Calculated properties

Compound	Symmetry	Case	Theory	Remark	Result
anatase TiO2(001) hydroxylated to 4.7 terminal OH groups/nm²	-	F atom (bonded to Xe; accepting an H bond from O) of intact adsorbed XeF2, coverage 0.78 per nm²	HSE06 ΔSCF on r2SCAN+rVV10 geometries	its lab check passed, but had no case like this; the real surface's full reconstruction is left out; at best metastable, as a reacted form is lower; less sure, as electrons probably drifted into a level that the hole pulls down	core-level F 1s binding energy (from the vacuum level of the adsorbate-free surface, calibrated to one measured line) 690.68 eV
H-passivated Si(110)	-	neutral Ga atom on Si's site, 1.25 nm² cell	r2SCAN+rVV10	-	change in the cell's outward dipole (with Ga in the top atomic layer, from the slab with Ga in the sixth atomic layer) -0.40 e Å; change in the cell's outward dipole (with Ga in the second atomic layer, from the slab with Ga in the sixth atomic layer) -0.29 e Å; change in the cell's outward dipole (with Ga in the third atomic layer, from the slab with Ga in the sixth atomic layer) -0.21 e Å; change in the cell's outward dipole (with Ga in the fourth atomic layer, from the slab with Ga in the sixth atomic layer) -0.14 e Å; change in the cell's outward dipole (with Ga in the top atomic layer, without that site's H, from the slab with Ga in the sixth atomic layer) -0.03 e Å
a-SiO2 (4.1 OH/nm²)	-	O atom (in C3H7O2V; bonded to V) of the adsorbed product of the step O-H* + O-VO(OiPr)2* → (O)2VO(OiPr)* + iPrOH (earlier: VO(OiPr)3 binds at O-H and loses OiPr as iPrOH), coverage 0.69 per nm²	HSE06 ΔSCF on r2SCAN+rVV10 geometries	its lab check passed, but had no case like this; one small patch, and a learned potential made the glass; the surface is metastable, as it has a lower form; the product may have lower forms	core-level O 1s binding energy (from the vacuum level of the adsorbate-free surface, calibrated to one measured line) 537.42 eV; core-level O 1s binding-energy shift (relative to the substrate's own line) -0.74 eV
4H-silicon carbide	P6_3mc	nearest-neighbor B_C–B_Si pair, 4H polytype, charge 0, on the C site with 4 Si at 1.89 Å and the Si site with 4 C at 1.89 to 1.90 Å, atom: B with 3 Si at 1.92 Å, part of the defect	r2SCAN	-	Bader charge of B (ground state) -1.82 e
(111) face of bare aluminum	-	ordered monolayer of the phosphonic acid C6H2F5O3P (R-PO(OH)2 → RPO3H* + ½ H2, R = pentafluorophenyl), 4.15 molecules per nm², 2 per cell	rev-vdW-DF2	this kind of calculation missed its lab check; such tilts were far too large	mean tilt of the tails from the surface normal 19 degrees
Re_3/ZrN(100) (clean surface)	-	lowest form found, unreacted with the surface	PBEsol	the same calculation in r2SCAN+rVV10 missed its lab check	binding energy per atom against isolated adatoms (positive if bound) 1.19 eV; energy to detach one atom as an isolated adatom 1.92 eV; energy per atom relative to the bulk metal 2.77 eV; binding energy per atom against free atoms (positive if bound) 6.02 eV
HCHO* → HCO* + H* on Mo(110) precovered with 6.2 Br/nm²	-	1.12 nm² cell	rev-vdW-DF2	-	C-H distance in the transition state (breaking bond) 1.51 Å; magnitude of the transition state's imaginary frequency (rigid slab) 914 cm-1; net Bader charge on the adsorbate in the transition state -1.01 e; zero-point correction to the forward barrier -0.12 eV
titanium diboride (TiB2)	P6/mmm	Sn dissolved, rich limits set by the pure elements or spontaneous vacancies, ignoring other compounds	PBEsol on r2SCAN geometries	the same calculation in r2SCAN missed its lab check; may not be converged with the cell's size; this route is in doubt	equilibrium activation energy of diffusion by Ti vacancies, from its most stable site (Ti-rich) 11.54 eV; equilibrium activation energy of diffusion by Ti vacancies, from its most stable site (B-rich) 7.55 eV
F-terminated α-Al2O3(0001) (10.2 F/nm²)	-	ligand transfer F* + GaCl3 → Cl* + GaFCl2, which hands Cl to a top Al atom (originally bonded to 2 O and 2 F), 1.37 nm² cell	RPBE//r2SCAN+rVV10	r2SCAN+rVV10 missed its lab check on barriers; a higher saddle may lie on the way; a more strongly bound state lies off this path; the starting site has a lower form	overall barrier (largest rise from any state to a later one, desorption included) 0.76 eV
reaction Hf(N(CH3)2)3Cp(g) + 2 SiH3Cl(g) → HfSi(s) + SiCl2(g) + 4 C2H4(g) + 3 HCN(g) + 5 H2(g)	-	-	rev-vdW-DF2	this method missed its lab check, putting depositions too far uphill	electronic reaction energy 9.44 eV; reaction free energy with each gas at 1 bar (200 °C) 1.57 eV; reaction free energy with each gas at 1 bar (300 °C) 0.15 eV; reaction free energy with each gas at 1 bar (400 °C) -1.27 eV
NaCl-type Al0.67Sc0.33N with hafnium substituting for 2.08% of the cations and carbon for 2.08% of the anions	-	stress-free, one quasi-random Al31Sc16HfCN47 cell	r2SCAN+rVV10	-	volume per cation site 18.93 Å³
amorphous Ga-Zn oxide (Ga:Zn = 5:1)	-	O atom (bonded to 3 Ga; 2.87 Å from the defect) at an O vacancy (charge +2; the missing O was bonded to 2 Ga and 1 Zn; nearest metals Ga at 2.0 Å, Ga at 2.1 Å, Zn at 2.5 Å, Ga at 3.6 Å and Zn at 3.7 Å)	r2SCAN	not checked against measurements; a learned potential made the glass; without the cell's charged background, about 0.2 eV higher per unit of positive charge; with the core hole its sign may differ	initial-state O 1s binding-energy shift (relative to its element's mean in the defect-free film) 0.39 eV; initial-state O 1s binding-energy shift (relative to the same atom without the defect) 0.41 eV
ordered Hf0.5Zr0.5O2	Pc	nearest-neighbor C_O–Sr_Hf pair, polar orthorhombic phase, Hf and Zr in alternate (001) planes, charge -1, spin 1/2, on the O site with 2 Hf and 1 Zr at a mean 2.11 Å, about C1 symmetry, nucleus: Zr with 7 O at 2.05 to 2.30 Å, 3.55 Å from the atom with the most spin	r2SCAN on HSE06 geometries	-	quadrupole coupling eQVzz/h of ⁹¹Zr -28.5 MHz; net spin on the atom (in its Voronoi cell) 0.009 electrons
reaction Al(Me-amd)(CH3)2* → Al(Me-amd)(CH3)* + CH3* on Al-terminated θ-CuAl2(001)	-	Me-amd: N,N'-dimethylacetamidinate	harmonic transition-state theory on r2SCAN+rVV10//rev-vdW-DF2	the same calculation in rev-vdW-DF2 missed its lab check on barriers; the barrier may be far too high, as the top wasn't joined to the reactant; no saddle, as the path falls straight to the products	log10 of the forward rate constant in s⁻¹ (200 °C) 7.4; log10 of the forward rate constant in s⁻¹ (300 °C) 8.1; log10 of the forward rate constant in s⁻¹ (400 °C) 8.6; log10 of the backward rate constant in s⁻¹ (300 °C, per site at unit coverages) 8.2
polar orthorhombic (Pca21) ZrO2 with Ga on 6.25% of the cation sites and compensating vacancies on 1.56% of the O sites	-	(111) film at +2% biaxial strain, one quasi-random Zr30Ga2O63 cell, uniform polarization reversal with oxygen crossing the cation planes, through Pbcm	r2SCAN+rVV10	not checked against measurements	switching barrier 155.1 meV per formula unit; energy of the reversed state relative to the start, with the dopants left in place 14.0 meV per formula unit; spontaneous polarization (half the charge switched along c) 79.1 μC/cm²; spontaneous polarization (normal to the film) 45.0 μC/cm²
Al3Ti film grown by thermal ALD from sequential TiI4 and Al(CH3)3 exposures, in that order, on Al-terminated Al3Ti(110)	-	doses: 10 Pa for 2 s then 100 Pa for 10 s, with 5 s purges	a mean-field microkinetic model on RPBE//rev-vdW-DF2 (worse than guessing on published processes)	this model missed its lab check; saturation is unsure, as dense layers rebuild the surface; the cycles deposit an excess of the co-reactant's metal, with solid C favoured; the co-reactant alone keeps depositing its own metal; not yet steady	net Al growth per cycle (400 °C) 3.2 atoms/nm²
bare Ru(0001)	-	band of the antisymmetric C-H stretch of CH2 bonded to C and three Ru (one mode per cell) at the reacting site after the step ZnEt* → Zn* + Et* (earlier: ZnEt2 dissociates at its bond to Et), 1.0 nm² cell	r2SCAN+rVV10	not checked against measurements; the product may have lower forms	infrared intensity (per cell, field normal to the surface) 0.2 km/mol
clean (0001) surface of cobalt	-	S atom (bonded to 2 H, and to 2 Co of the surface) of intact adsorbed H2S, coverage 1.19 per nm²	r2SCAN on r2SCAN+rVV10 geometries	at best metastable, as a reacted form is lower	Bader charge of S (ground state) -0.07 e; Bader charge of S (with the core hole, counting its charge) -0.29 e; adsorbate's gain of Bader electrons with the core hole (which overstates the charge transfer) 0.80
elementary step CH3NHCH* → CH3NHC* + H* at the Co/Si-terminated (110) surface of CoSi2	-	-	RPBE//rev-vdW-DF2	not checked against measurements	reaction energy (each species adsorbed separately) 0.37 eV
hydroxyl-covered monoclinic ZrO2(-111) with a bridging OH density of 4.5 × 10¹⁴ cm⁻²	-	Si atom (bonded to 2 H and 2 N, and to O of the surface) of intact adsorbed SiH2(NHtBu)2, coverage 0.75 per nm²	r2SCAN+rVV10	a bond of the surface opens	shortest bond length Si-H 1.59 Å; longest bond length Si-H 1.62 Å; shortest bond length Si-N 1.75 Å; longest bond length Si-N 1.79 Å; bond length Si-O (to the surface) 1.71 Å; height above the adsorbate-free surface's top heavy atom 0.6 Å
Ge_i in amorphous La2O3	-	charge +3, Fermi level at mid-gap, mean over cells' lowest sites	DD-PBE0 on r2SCAN geometries	not checked against measurements; a learned potential made the glass; an electronic state is unsure; the glass settled further in some cells; this method may prefer other sites	solution energy (against a free Ge atom) -3.74 eV
clean (100) surface of copper	-	surface Cu atom (bonded to 8 Cu, and to O of the adsorbate; 0.1 Å above the adsorbate-free surface's top heavy atom; one of 2 alike) beside intact adsorbed iPrOH, coverage 0.99 per nm²	RPBE ΔSCF on r2SCAN+rVV10 geometries	-	core-level Cu 2p3/2 binding energy (from the Fermi level, calibrated to one measured line) 932.40 eV; core-level Cu 2p3/2 binding-energy shift (relative to the substrate's own line) -0.41 eV
hydroxylated monoclinic HfO2 (-111) facet with 2.3 terminal OH and 2.3 μ-OH groups per nm²	-	surface O atom (bonded to 3 Hf, and to Ga of the adsorbate; 1.4 Å below the adsorbate-free surface's top heavy atom) beside the adsorbed product of the step O-H* + Ga(NMe2)3 → O-Ga(NMe2)2* + HNMe2, coverage 0.76 per nm²	r2SCAN+rVV10	the product may have lower forms	shortest bond length O-Hf 2.17 Å; longest bond length O-Hf 2.30 Å; bond length O-Ga (to the adsorbate) 1.93 Å
GaN(0001) with 0.75 ML F (relative to top-layer Ga) and 1.9 HF nm⁻² adsorbed	-	reaction HF(g) → HF(surface, split or whole), 1.05 nm² cell	HSE06//r2SCAN+rVV10	not checked against measurements; a rebuilt layer, which a real surface needn't reach; the polar slab has an unscreened field	mean reaction energy (from zero up to this coverage) -1.28 eV; mean reaction energy (from 1.0 per nm² up to this coverage) -1.68 eV